Calculated properties

Compound & Symmetry & System & Theory & Remark & Result \\
\hline
K2P2O5F2 & C2/c & - & DFT (r2SCAN) & - & mean Bader charge (K) 0.90 e; mean Bader charge (P) 3.86 e; mean Bader charge (O) -1.57 e; mean Bader charge (F) -0.85 e \\
TiC5H5Cl3 & P2_1/m & - & r2SCAN+rVV10 & - & electron mass (at 17° from the normal to the bc plane) 16 m_e; electron mass (along b) 16 m_e; electron mass (at 17° from c) 22 m_e \\
Ra2MnThO6 & Fm-3m & - & hybrid DFT (HSE06) & - & sizes of the largest moments within atomic spheres (Mn) 2.74 μB \\
C7H6O2S5 & P2_1 & - & hybrid DFT (HSE06) & - & calculated least direct gap 3.02 eV; calculated band gap with spin-orbit coupling 2.83 eV \\
Ca2TaMoO6 & C2/m & - & r2SCAN+U & - & elastic constant (C44) 102 GPa; elastic constant (C55) 98.9 GPa; elastic constant (C66) 58.0 GPa; elastic constant (C15) 23.9 GPa; elastic constant (C25) -33.9 GPa; elastic constant (C35) -30.4 GPa \\
BeBr2·H2O & Cmc2_1 & - & r2SCAN+rVV10 & - & calculated band gap 4.87 eV \\
Sc3Pt2Zn9 & Immm & - & DFT (r2SCAN) & - & absorption of a small sphere in water (400 to 700 nm) 21 μm²/μm³; absorption of a small sphere in water (700 to 1350 nm) 4.4 μm²/μm³ \\
Na2Bi(AsO4)(CO3) & P2_1/m & - & r2SCAN shifted to the HSE06 gap & - & refractive index at 589 nm (along b) 1.74; refractive index at 589 nm (at 29° from a) 1.77; refractive index at 589 nm (at 30° from c) 1.80 \\
Y3AsTe2 & P-3m1 & - & r2SCAN+rVV10 & - & permittivity at 633 nm (ε1) 3.0; permittivity at 633 nm (ε2) 2.2 \\
K2VSe3 & P-1 & - & r2SCAN+rVV10 & - & net moment 0.00 μB per atom \\
TiTaMn2 & P4/mmm & - & DFT (r2SCAN) & metallic, and in good metals electrons carry most of the heat & bulk over shear modulus 2.41; longitudinal sound speed 5.51 km/s; transverse sound speed 2.85 km/s; mean sound speed 3.19 km/s; Debye temperature 398 K; minimum lattice thermal conductivity 1.1 W/(m K) \\
CaYIn4O8 & R3m & - & DFT (r2SCAN) & - & unscreened plasma energy of free electrons 2.44 eV; least unscreened plasma energy over polarisations 2.25 eV; lowest plasmon 1.20 eV; interband onset 1.30 eV; width of clear window above plasmon 0.10 eV; sunlight absorbed by an opaque piece 80 % \\
MgZn4Bi & F-43m & - & DFT (r2SCAN) & - & states at the Fermi level 0.29 per eV per atom \\
K2RhAgH6 & P-3m1 & - & hybrid DFT (HSE06) & - & calculated band gap 3.17 eV \\
ScIrCuAl & F-43m & - & DFT (r2SCAN) & - & states at the Fermi level per eV per atom of its element (Sc 3d) 0.58; states at the Fermi level per eV per atom of its element (Ir 5d) 0.56; states at the Fermi level per eV per atom of its element (Cu 3d) 0.16; states at the Fermi level per eV per atom of its element (Al 3p) 0.50 \\
Rb3NI & P-1 & - & r2SCAN+rVV10 & - & states at Fermi level with spin-orbit coupling 0.37 per eV per atom \\
NpTe & Pm-3m & - & r2SCAN+rVV10 & - & states at Fermi level with spin-orbit coupling 0.33 per eV per atom \\
Mg4RuIrSn2 & P-6m2 & - & DFT (r2SCAN) & - & colour CIELAB (L*) 74; colour CIELAB (a*) -1; colour CIELAB (b*) 11; colour CIELAB (C*) 11 \\
Rb2Li2PaTe4 & C2/m & - & r2SCAN+rVV10 & - & electron mass (along b) 2.7 m_e; electron mass (at 4° from c) 27 m_e \\
Hg3NbF6 & P-31m & - & r2SCAN+rVV10 & - & unscreened plasma energy of free electrons 5.80 eV; least unscreened plasma energy over polarisations 0.11 eV; lowest plasmon 3.96 eV; interband onset 1.18 eV; width of clear window above plasmon 2.27 eV; plasmonic quality −ε1/ε2 at 633 nm 6.1 \\
C16H20FeN14S2 & P-1 & - & hybrid DFT (HSE06) & - & calculated least direct gap 4.11 eV; calculated band gap with spin-orbit coupling 4.06 eV \\
SnO2 & Pnma & 119Sn Mössbauer spectrum & DFT (r2SCAN) & - & mean isomer shift against CaSnO3 or SnO2 0.16 mm/s \\
SbOF3 & P2_12_12_1 & - & r2SCAN shifted to the HSE06 gap & - & refractive index at 589 nm (along a) 1.68; refractive index at 589 nm (along b) 1.61; refractive index at 589 nm (along c) 1.63 \\
SrAu3Sc4O12 & Im-3 & - & DFT (r2SCAN) & - & interband ε2 (0.5 eV) 2.7; interband ε2 (0.75 eV) 2.0; interband ε2 (1 eV) 0.80; interband ε2 (1.25 eV) 0.53; interband ε2 (1.5 eV) 2.2; interband ε2 (2 eV) 0.52 \\
RbSn2(AsO4)3 & R-3c & - & DFT (r2SCAN) & - & mean electron mass 0.35 electron masses \\
Y6PdAu5 & Cmmm & - & DFT (r2SCAN) & - & energy of formation -0.91 eV per atom \\
Y2RhPt3In2 & P3m1 & - & DFT (r2SCAN) & - & states at the Fermi level 0.41 per eV per atom \\
YIrAl11 & C2/m & - & DFT (r2SCAN) & - & nearest neighbours (Al–Al) 2.58 Å; nearest neighbours (Ir–Al) 2.58 Å; nearest neighbours (Y–Al) 3.24 Å \\
CoMnIO6 & P-31c & - & r2SCAN+U & - & electrons per atom (filled shells, O 2p) 5.0; band centre from the valence band top (filled shells, O 2p) -3.52 eV \\
C7H7IO2 & P2_1 & - & DFT (r2SCAN) & - & r2SCAN gap without the coupling 2.38 eV \\
YZr3 & Pmmn & - & DFT (r2SCAN) & metallic, and in good metals electrons carry most of the heat & bulk over shear modulus 1.89; longitudinal sound speed 4.70 km/s; transverse sound speed 2.62 km/s; mean sound speed 2.91 km/s; Debye temperature 295 K; minimum lattice thermal conductivity 0.64 W/(m K) \\
MnSc7Cl12 & R-3 & - & DFT (r2SCAN) & - & net moment 0.10 μB per atom \\